Simulation summary

compound & space group & system & theory & result \\
\hline
MgZn2HgSSe3 & Pm & - & GGA-PBEsol & calculated density 5.405 g/cm³; avg. NN distance r_NN 2.436 angstrom; cell length a 6.691 angstrom; b-axis lattice constant 4.046 angstrom; length of lattice vector c 7.088 angstrom; lattice parameter β (conventional cell) 90.20 degrees \\
U2Fe2Sn & P4/mbm & (100) surface, 10.8 Å film & GGA-PBEsol & D(E) averaged from about 0.2 eV below to about 0.2 eV above E_F 1.552 states/eV per atom \\